amorphous phase of In-Ga-Zn-O with 2:2:1 cation stoichiometry, O atom (bonded to 1 In, 2 Ga and 1 Zn; to 1 In and 2 Zn without the defect; 2.57 Å from the defect) at interstitial H (charge -1; as H on metal; nearest metals Zn at 1.6 Å, In at 2.0 Å, In at 3.3 Å, Ga at 3.4 Å and In at 3.6 Å) / LAK on r²SCAN geometries (remark: such values missed their lab check; a learned potential made the glass; usually not the lowest form at this charge; includes a lasting rearrangement of the glass) / ¹⁷O C_Q: -2.88 MHz
low-density a-InGaZnO<sub>4</sub> model with ρ = 5.53 g·cm⁻³, O atom (bonded to 1 In, 1 Ga and 2 Zn at 1.86 to 2.29 Å), defect-free quenched configuration #5 / LAK on r²SCAN geometries (remark: such values missed their lab check; a learned potential made the glass) / ¹⁷O C_Q: -3.02 MHz
amorphous Ga-Zn oxide (Ga:Zn = 1:1), O atom (bonded to 3 Ga; 3.46 Å from the defect) at interstitial H (charge +1; as a hydroxyl; nearest metals Ga at 2.3 Å, Zn at 2.3 Å, Ga at 2.4 Å, Ga at 2.6 Å and Zn at 2.8 Å) / r2SCAN (remark: such values missed their lab check; a learned potential made the glass) / ¹⁷O C_Q: 6.08 MHz / electric field gradient asymmetry parameter: 0.28
amorphous InZnO_x (In/Zn = 1/2), O atom (bonded to 3 In and 1 Zn; 2.72 Å from the defect) at interstitial H (charge +1; as a hydroxyl; nearest metals Zn at 2.3 Å, Zn at 2.4 Å, In at 2.4 Å, Zn at 2.4 Å and In at 2.8 Å) / HSE06 on r²SCAN geometries (remark: such values missed their lab check; a learned potential made the glass) / ¹⁷O C_Q: -2.55 MHz
amorphous InGaO_x (In/Ga = 1/1), O atom (bonded to 3 In; to 3 In and 1 Ga without the defect; 3.36 Å from the defect) at an O vacancy (charge 0; the missing O was bonded to 1 In and 2 Ga; nearest metals Ga at 1.7 Å, Ga at 1.7 Å, In at 2.5 Å, In at 2.9 Å and Ga at 3.2 Å) / r2SCAN (remark: such values missed their lab check; a learned potential made the glass) / ¹⁷O C_Q: 5.30 MHz / electric field gradient asymmetry parameter: 0.23
amorphous Ga-Zn oxide (Ga:Zn = 2:1), O atom (bonded to 2 Ga and 1 Zn; 3.60 Å from the defect) at interstitial H (charge -1; as a hydroxyl; nearest metals Ga at 2.5 Å, Ga at 2.5 Å, Zn at 2.9 Å, Ga at 3.0 Å and Ga at 3.2 Å) / LAK on r²SCAN geometries (remark: such values missed their lab check; a learned potential made the glass; metals trap two of the electrons, and in HSE06 such forms are almost never as stable as charge +1; includes a lasting rearrangement of the glass) / ¹⁷O C_Q: 4.47 MHz
amorphous phase of In-Ga-Zn-O with 4:2:3 cation stoichiometry, O atom (bonded to 2 In and 2 Zn at 1.97 to 2.17 Å), defect-free quenched configuration #2 / r²SCAN with semicore states (remark: such values missed their lab check; a learned potential made the glass; the sign means little, as η is near 1) / ¹⁷O C_Q: 2.08 MHz
amorphous In-Ga-Zn oxide (In:Ga:Zn = 1:1:2), O atom (bonded to 1 Ga and 2 Zn; 1.86 Å from the defect) at an O vacancy holding two H (charge +2; as one H on metal and a hydroxyl; the missing O was bonded to 2 In and 2 Zn; nearest metals Zn at 1.8 Å, In at 2.1 Å, In at 2.4 Å, Zn at 3.0 Å and Ga at 3.4 Å) / r2SCAN (remark: such values missed their lab check; a learned potential made the glass) / ¹⁷O C_Q: 5.44 MHz / electric field gradient asymmetry parameter: 0.17
amorphous In-Ga-Zn oxide (In:Ga:Zn = 4:1:1), O atom (bonded to 2 In, 1 Ga and 1 Zn; to 2 In and 1 Ga without the defect; 2.80 Å from the defect) at interstitial H (charge -1; as H on metal; nearest metals Zn at 1.8 Å, In at 1.8 Å, In at 2.8 Å, Ga at 2.9 Å and In at 3.0 Å) / r2SCAN (remark: such values missed their lab check; a learned potential made the glass; usually not the lowest form at this charge) / ¹⁷O C_Q: -3.89 MHz / electric field gradient asymmetry parameter: 0.47
amorphous phase of In-Ga-Zn-O with 5:1:3 cation stoichiometry, O atom (bonded to 2 In and 1 Ga at 1.84 to 2.14 Å), defect-free quenched configuration #4 / r²SCAN with semicore states (remark: such values missed their lab check; a learned potential made the glass) / ¹⁷O C_Q: 5.70 MHz
amorphous In-Ga-Zn oxide (In:Ga:Zn = 3:1:1), O atom (bonded to 3 In and 1 Ga; 2.98 Å from the defect) at an O vacancy (charge 0; the missing O was bonded to 3 In; nearest metals In at 1.7 Å, In at 1.8 Å, In at 2.2 Å, In at 3.2 Å and Ga at 3.6 Å) / LAK on r²SCAN geometries (remark: such values missed their lab check; a learned potential made the glass) / ¹⁷O C_Q: -2.54 MHz
amorphous phase of In-Ga-Zn-O with 2:1:1 cation stoichiometry, O atom (bonded to 3 In; 3.04 Å from the defect) at an O vacancy (charge +2; the missing O was bonded to 3 In; nearest metals In at 2.2 Å, In at 2.5 Å, Ga at 2.7 Å, Zn at 2.7 Å and Zn at 2.8 Å) / HSE06 on r²SCAN geometries (remark: such values missed their lab check; a learned potential made the glass; includes a lasting rearrangement of the glass) / ¹⁷O C_Q: 4.48 MHz
amorphous InZnO_x (In/Zn = 2/1), O atom (bonded to 4 In; 3.24 Å from the defect) at an O vacancy holding one H (charge -1; as H on metal; the missing O was bonded to 3 In; nearest metals In at 2.0 Å, In at 2.0 Å, In at 2.2 Å, In at 3.3 Å and In at 3.8 Å) / r2SCAN (remark: such values missed their lab check; a learned potential made the glass; the structure isn't a minimum in HSE06; it may ionize in a larger cell; metals trap two of the electrons, and in HSE06 such forms are almost never as stable as charge +1; includes a lasting rearrangement of the glass) / ¹⁷O C_Q: 2.30 MHz / electric field gradient asymmetry parameter: 0.73
amorphous GaZnO_x (Ga/Zn = 1/5), O atom (bonded to 4 Zn; 3.24 Å from the defect) at interstitial H (charge -1; as a hydroxyl; nearest metals Zn at 2.3 Å, Zn at 2.4 Å, Ga at 2.5 Å, Zn at 2.5 Å and Zn at 2.6 Å) / r2SCAN (remark: such values missed their lab check; a learned potential made the glass; it may ionize in a larger cell; metals trap two of the electrons, and in HSE06 such forms are almost never as stable as charge +1; includes a lasting rearrangement of the glass; the sign means little, as η is near 1) / ¹⁷O C_Q: -1.85 MHz / electric field gradient asymmetry parameter: 0.99
amorphous phase of In-Ga-Zn-O with 1:3:2 cation stoichiometry, O atom (bonded to 1 In, 1 Ga and 1 Zn; 3.82 Å from the defect) at interstitial H (charge +1; as a hydroxyl; nearest metals Ga at 2.4 Å, Zn at 2.5 Å, Zn at 2.8 Å, Zn at 2.9 Å and Zn at 2.9 Å) / LAK on r²SCAN geometries (remark: such values missed their lab check; a learned potential made the glass) / ¹⁷O C_Q: 5.08 MHz
amorphous phase of In-Ga-Zn-O with 1:4:1 cation stoichiometry, O atom (bonded to 3 Ga; 2.45 Å from the defect) at an O vacancy holding one H (charge -1; as H on metal; the missing O was bonded to 3 Ga; nearest metals Ga at 1.5 Å, Ga at 1.6 Å, Ga at 2.1 Å, Ga at 2.7 Å and Ga at 3.4 Å) / r2SCAN (remark: such values missed their lab check; a learned potential made the glass; metals trap two of the electrons, and in HSE06 such forms are almost never as stable as charge +1) / ¹⁷O C_Q: 5.57 MHz / electric field gradient asymmetry parameter: 0.23
amorphous phase of In-Ga-Zn-O with 1:3:6 cation stoichiometry, O atom (bonded to 1 In, 1 Ga and 2 Zn; 3.11 Å from the defect) at an O vacancy (charge 0; the missing O was bonded to 2 Ga and 1 Zn; nearest metals Ga at 1.3 Å, Ga at 1.3 Å, Zn at 3.0 Å, Zn at 3.0 Å and Zn at 3.5 Å) / r2SCAN (remark: such values missed their lab check; a learned potential made the glass; includes a lasting rearrangement of the glass) / ¹⁷O C_Q: -2.69 MHz / electric field gradient asymmetry parameter: 0.53
amorphous InZnO_x (In/Zn = 1/1), O atom (bonded to 3 In and 1 Zn; 3.41 Å from the defect) at an O vacancy (charge +2; the missing O was bonded to 4 In; nearest metals In at 1.8 Å, In at 2.3 Å, In at 2.7 Å, In at 2.7 Å and In at 3.4 Å) / HSE06 on r²SCAN geometries (remark: such values missed their lab check; a learned potential made the glass; the structure isn't a minimum in HSE06; includes a lasting rearrangement of the glass) / ¹⁷O C_Q: -4.43 MHz
amorphous phase of In-Ga-Zn-O with 1:2:1 cation stoichiometry, O atom (bonded to 1 In and 2 Ga; 2.79 Å from the defect) at an O vacancy holding one H (charge +1; as H on metal; the missing O was bonded to 3 In and 1 Ga; nearest metals In at 1.9 Å, In at 2.5 Å, In at 2.6 Å, Ga at 2.7 Å and Zn at 3.0 Å) / HSE06 on r²SCAN geometries (remark: such values missed their lab check; a learned potential made the glass; includes a lasting rearrangement of the glass) / ¹⁷O C_Q: 5.76 MHz
amorphous In-Ga-Zn oxide (In:Ga:Zn = 5:1:6), O atom (bonded to 3 In and 1 Zn; to 4 In and 1 Zn without the defect; 1.99 Å from the defect) at an O vacancy (charge +2; the missing O was bonded to 4 In; nearest metals In at 1.7 Å, In at 2.1 Å, In at 2.3 Å, In at 2.5 Å and Zn at 3.2 Å) / HSE06 on r²SCAN geometries (remark: such values missed their lab check; a learned potential made the glass; includes a lasting rearrangement of the glass) / ¹⁷O C_Q: 1.84 MHz
amorphous InGaO_x (In/Ga = 1/2), O atom (bonded to 2 Ga at 1.80 to 1.82 Å), defect-free quenched configuration #2 / r2SCAN (remark: such values missed their lab check; a learned potential made the glass) / ¹⁷O C_Q: -5.33 MHz / electric field gradient asymmetry parameter: 0.63
amorphous phase of In-Ga-Zn-O with 2:1:2 cation stoichiometry, O atom (bonded to 1 In, 1 Ga and 1 Zn; 3.37 Å from the defect) at an O vacancy (charge 0; the missing O was bonded to 3 In and 1 Ga; nearest metals Ga at 1.6 Å, In at 1.9 Å, In at 2.4 Å, In at 2.4 Å and Ga at 3.5 Å) / r2SCAN (remark: such values missed their lab check; a learned potential made the glass) / ¹⁷O C_Q: 4.32 MHz / electric field gradient asymmetry parameter: 0.17
amorphous In-Ga-Zn oxide (In:Ga:Zn = 3:1:2), O atom (bonded to 1 In, 2 Ga and 1 Zn; 3.10 Å from the defect) at an O vacancy (charge 0; the missing O was bonded to 2 In and 1 Ga; nearest metals In at 1.5 Å, In at 1.6 Å, Ga at 2.9 Å, Ga at 3.1 Å and In at 3.4 Å) / r2SCAN (remark: such values missed their lab check; a learned potential made the glass; it may ionize in a larger cell; includes a lasting rearrangement of the glass; the sign means little, as η is near 1) / ¹⁷O C_Q: 4.25 MHz / electric field gradient asymmetry parameter: 0.90
amorphous phase of In-Ga-Zn-O with 3:2:1 cation stoichiometry, O atom (bonded to 1 In, 1 Ga and 1 Zn; to 2 In, 1 Ga and 1 Zn without the defect; 3.35 Å from the defect) at interstitial H (charge -1; as H on metal; nearest metals In at 1.7 Å, Zn at 2.8 Å, In at 3.1 Å, Ga at 3.2 Å and Ga at 3.2 Å) / LAK on r²SCAN geometries (remark: such values missed their lab check; a learned potential made the glass; usually not the lowest form at this charge; the sign means little, as η is near 1) / ¹⁷O C_Q: -2.97 MHz